DFT results

LuCuO2 in P63/mmc, #194, -0.5% biaxial strain in the (10-10) plane by r2SCAN+D3(BJ)-ATM (remark: without LO-TO splitting) -> top zone-centre optical mode 759 cm-1
Zr2SbP in P63/mmc by PET-OMAD-S (machine-learned potential) -> mean atomic volume 20.6 A^3/atom
CaBeZn2S4 in P3m1 by DFT-r2SCAN -> average electron effective mass 0.31 m0
Sc2SbTe in P4/mmm, #123 by DFT-r2SCAN -> K0 69 GPa
Pd2NiGa in P4/mmm, #123 by PET-OMat-S (machine-learned potential) (remark: without LO-TO splitting) -> top zone-centre optical mode 225 cm-1
Ga4NP2Sb in P3m1, +2% uniaxial strain along [1-100], other dimensions held by DFT-r2SCAN (remark: without LO-TO splitting) -> top zone-centre optical mode 597 cm-1
FrKF2 in R-3m, #166 by r2SCAN+D3(BJ) (remark: without LO-TO splitting) -> top zone-centre optical mode 245 cm-1
Zr2N in I41/amd, #141 by PET-OMat-S (machine-learned potential) -> lowest Γ-point phonon frequency excluding acoustic modes (imaginary reported as negative) 162.5 cm-1
Pt3ZnO6 in Cmmm, #65 by DFT-HSE06 -> computed direct gap Eg,dir 1.264 eV
La3YSc4S12 in Pm, #6 by DFT-PBEsol -> K0 79 GPa
CaNi2InZn2 in P-3m1, #164 by DFT-PBEsol -> electronic DOS in a window of about ±0.2 eV centered on the Fermi energy 0.416 states/eV per atom, isotropic shear modulus μ (Hill approximation) 37.25 GPa, isotropic Young's modulus in the Voigt–Reuss–Hill (VRH) scheme 95.44 GPa, C11 167.7 GPa, C12 64.25 GPa, C13 45.74 GPa
InGaAl3N5 in R3m, #160 by DFT-PBEsol -> hole conductivity effective mass (directional harmonic mean) 0.680 m0, isotropic shear modulus μ (Hill approximation) 94.51 GPa, isotropic Young's modulus in the Voigt–Reuss–Hill (VRH) scheme 241.6 GPa, C11 334.4 GPa, C12 111.1 GPa